Simulation summary

- ZrHfO4 in Pc, N substitutional on O (N_O), polar o-phase, alternating Hf/Zr (001) layers, q = -1, 4-coordinate O site, defect point group C1: r²SCAN mean distance from N to 2 Hf neighbours (for the defect's N) 2.128 Å, net spin moment 0 μB